Simulation summary

Q: What does optB88-vdW give for a sheet of WMoS4 (+4% biaxial strain in its plane)?
A: The elastic strain energy is 46.28 meV per atom and the average in-plane stress (tensile positive) is 5.771 N/m.

Task: estimate the DFT (PBE) result for AlGaIn2O4 (P-31m, no. 162) (ε_biax = -1.5% in the (0001) plane, all other strains zero).
Answer: elastic strain energy 6.788 meV per atom and mean biaxial stress (tension positive) -5.582 GPa

Task: estimate the GFN1-xTB (tight binding) result for ordered Ge0.25Si0.75 (P-4m2, no. 115) (+2% (100) biaxial strain).
Answer: elastic strain energy 8.767 meV per atom and mean biaxial stress (tension positive) 3.024 GPa

Task: estimate the MACE-MPA-0 (machine-learned potential) result for ordered Cd0.2Zn0.8Te (I-4m2, no. 119) (+1.5% (001) biaxial strain).
Answer: elastic strain energy 2.057 meV per atom and mean biaxial stress (tension positive) 0.694 GPa

Q: What does PET-OMat-S (machine-learned potential) give for AuBi8Pd (C222, no. 21) (-1.5% axial strain in the [010] direction)?
A: The elastic strain energy is 1.057 meV per atom and the uniaxial tensile stress (negative in compression) is -0.852 GPa.

Task: estimate the DFT (PBE) result for ordered Mg0.5Zn0.5 (P6_3/mmc, no. 194) (ε = +2.4% along [0001], all other strain components zero) (remark: doubtful).
Answer: elastic strain energy 1.525 meV per atom

Task: estimate the MACE-MPA-0 (machine-learned potential) result for C2GePb3 (P3m1, no. 156) (+0.75% (0001) biaxial strain).
Answer: elastic strain energy 0.445 meV per atom and mean biaxial stress (tension positive) 0.419 GPa

Task: estimate the EAM (force field) result for ordered Mo0.25W0.75 (Fm-3m, no. 225) (ε_biax = +2% in the (001) plane, all other strains zero).
Answer: elastic strain energy 26.01 meV per atom and mean biaxial stress (tension positive) 12.49 GPa